Formula	Symmetry	System	Functional	Remark	Result
a-Ga-Zn-O (cation ratio Ga:Zn = 1:2)	-	Zn atom (bonded to 4 O; 3.25 Å from the defect) at an O vacancy (charge +2; the missing O was bonded to 1 Ga and 2 Zn; nearest metals Zn at 2.4 Å, Ga at 2.4 Å, Zn at 3.0 Å, Zn at 3.2 Å and Zn at 3.5 Å)	HSE06 on r²SCAN geometries	such values missed their lab check; a learned potential made the glass	nuclear quadrupole coupling constant C_Q of ⁶⁷Zn 17.8 MHz
hexagonal lanthana	-	Mn incorporated on the La sublattice (Mn_La), charge +1, spin 3/2, about Cs symmetry, nucleus: La with 7 O at 2.32 to 2.71 Å, 3.36 Å from the atom with the most spin, mean of 3 alike	DFT-HSE06	hardly checked against measurements for such a metal; this charge is never the stable one; the isotropic part lacks core polarization	¹³⁹La isotropic hyperfine coupling constant 14.4 MHz; axial component T of the ¹³⁹La A-tensor (A∥ = a_iso + 2T) 1.32 MHz
AlMe2(OiPr) adsorbed on Si(111), with one Cl on each top Si atom	-	coverage 0.87 per nm², intact	r²SCAN+rVV10	not checked against measurements; counts from the monomer, though the vapour can be largely dimers; at best metastable, as a reacted form is lower in r2SCAN+rVV10	adsorption energy (negative if bound) -0.49 eV
alpha-quartz SiO2	P3221	P on Si's site next to Sn on Si's site, net spin 1 μB at charge 0 and 0 μB at charge -1, in a metastable form at charge 0	HISS	this method missed its lab check	E(0/1-) - E_VBM 5.86 eV; E_CBM - E(0/1-) 3.11 eV
Ti on W's site in free-standing monolayer 2H-WTe2	-	-	rev-vdW-DF2	such values missed their lab check	E(1+/0) - E_VBM -0.22 eV; E_CBM - E(1+/0) 1.32 eV; vacuum-referenced (+1/0) charge transition level -5.12 eV; E(0/1-) - E_VBM 0.42 eV; E_CBM - E(0/1-) 0.68 eV; vacuum-referenced (0/-1) charge transition level -4.48 eV
a shorted capacitor of polar (Pca21) HfO2 (001) between Mo(110) electrodes	-	8 cation planes thick, bcc Mo strained to fit the film, abrupt single-domain model, polarization counted from cubic fluorite, with 1 O added for each outermost cation at its top interface, polarized away from the top interface	RPBE on r²SCAN+rVV10 geometries	not checked against measurements; an energy is sensitive to the k-mesh; includes any change in the interface's reconstruction	formation energy of the O-rich interface from the stoichiometric one, referenced to O2 at 0 K without correction -3.20 eV per O added
Al/Ru-terminated RuAl(110) with adsorbed CH2CHCHCO	-	-	rev-vdW-DF2	-	minimum adsorbate–surface C–Ru distance 2.04 angstrom; minimum adsorbate–surface C–Al distance 2.30 angstrom; minimum adsorbate–surface O–Al distance 1.88 angstrom; longest carbon-hydrogen bond length in the adsorbate 1.13 angstrom; longest C-C bond length in the adsorbate 1.46 angstrom; internal C-O bond length of the adsorbate 1.34 angstrom
clean C54-TiSi2(001)	-	surface Si atom (bonded to 3 Si and 4 Ti, and to O of the adsorbate; level with the adsorbate-free surface's top heavy atom) beside intact adsorbed SO2, coverage 0.64 per nm²	r²SCAN+rVV10	the thin slab distorts; the surface is metastable, as it has a lower form; at best metastable, as a reacted form is lower	shortest Si-Si bond distance 2.49 angstrom; upper end of the Si–Si bond-length range 2.60 angstrom; Si-Ti bond length (min) 2.59 angstrom; d_max(Si–Ti) 2.98 angstrom; bond length between surface Si and adsorbate O 1.88 angstrom